Compound; Symmetry; Case; Functional; Net spin on all the Al atoms [electrons]; Net spin on all the Ca atoms [electrons]; Net spin on all the O atoms [electrons]; Net spin on all the Zr atoms [electrons]
alpha-Al2O3; R-3c; Ca on Al's site next to Zr on Al's site, charge +2, spin 1, about C1 symmetry; DD-PBE0 on HSE06 geometries; -0.04; 0.03; 2.01; 0.00